KIrB (P63/mmc) by r2SCAN => magnetization M 0.0 μB per atom
LiAg3Te2 (P21) by PBE => magnetization M 0.0 μB per atom
LuB₃C₃ (Pm3̄n) by r2SCAN => magnetization M 0.0 μB per atom
PbSb₂Te₄ (R3̄m) by r2SCAN => magnetization M 0.0 μB per atom